Calculated properties

orthorhombic NiPt3Te4 (space group No. 69) by AM05 → near-Fermi-level density of states (DOS, window half-width ≈ 0.2 eV) 0.410 states/eV per atom
tetragonal Zr2TiMg3 (space group No. 123) by HSE12s → calculated bandgap 0.00 eV
tetragonal Ca2BiI (space group No. 123) by PET-OMat-S (machine-learned potential) → atomic volume 34.8 Å³/atom
tetragonal LaPtSn2Si (space group No. 107) by DFT-HSE06 (remark: without LO-TO splitting) → ω_max(Γ) 380 cm⁻¹